Simulation summary

DFT-PBEsol run on LaCr2Si2C in P4/mmm finished: mean density of states in a window of roughly ±0.4 eV centred on EF = 0.727 states/eV per atom, spin polarisation near the Fermi level = 4.56 %, largest local spin magnetic moment μ_spin = 0.227 μ_B
MACE-MPA-0 (machine-learned potential) run on barium metavanadate in P2_1/c, (010) slab, slab thickness = 7.9 Å finished: γ_surf = 0.6 J/m2